## Mo-substitutional Lu in freestanding ML 2H-MoS2
rev-vdW-DF2 results
remark: not checked against measurements
E^f[D^0] with hcp Lu and bcc Mo as reservoirs: 0.97 eV

## free-standing single layer of 1T-HfS2 with one adsorbed silver atom
r²SCAN+rVV10 results
remark: depends on the cell's size; not checked against measurements
neutral defect formation energy referenced to fcc Ag: 1.68 eV

## intralayer Nb interstitial in free-standing monolayer 2H-WS2
DFT-HSE06 results
remark: the same atoms are lower as another defect; not checked against measurements
E_form (neutral, bcc Nb reference): 5.18 eV

## CH2 on Te's site in free-standing monolayer 2H-MoTe2
r²SCAN+rVV10 results
remark: not checked against measurements
formation energy when neutral (from graphite, H2 gas and solid Te): 1.53 eV

## Se-substitutional Nb in freestanding ML 2H-MoSe2
rev-vdW-DF2 results
remark: not checked against measurements
neutral defect formation energy, μ_Nb from bcc Nb, μ_Se from solid Se: 4.05 eV

## Cl substituting for Se in an isolated 2H-WSe2 monolayer biaxially compressed by 2%
DFT-HSE06 results
remark: a lower bound, as the guest's own compounds aren't counted; not checked against measurements
defect formation energy in the neutral charge state, W-rich limit, Cl2 gas as the Cl reservoir: 0.51 eV
defect formation energy in the neutral charge state, Se-rich limit, Cl2 gas as the Cl reservoir: 1.46 eV

## free-standing GaTe monolayer with Si at the Ga site
rev-vdW-DF2 results
remark: a lower bound, as the guest's own compounds aren't counted; not checked against measurements
defect formation energy in the neutral charge state, Ga-rich limit, bulk diamond-cubic Si as the Si reservoir: 1.60 eV
defect formation energy in the neutral charge state, Te-rich limit, bulk diamond-cubic Si as the Si reservoir: 1.03 eV

## single Sn atom adsorbed on suspended single-layer black phosphorus
r²SCAN+rVV10 results
remark: not checked against measurements
charge-neutral formation energy, α-Sn reference: 1.57 eV

## OH on Se's site in free-standing monolayer SnSe (puckered)
r²SCAN+rVV10 results
remark: a lower bound, as the guest's own compounds aren't counted; not checked against measurements
ΔH_f of the neutral defect, Sn-rich, O referenced to O2 gas and H to H2 gas: -1.50 eV
ΔH_f of the neutral defect, Se-rich, O referenced to O2 gas and H to H2 gas: -0.84 eV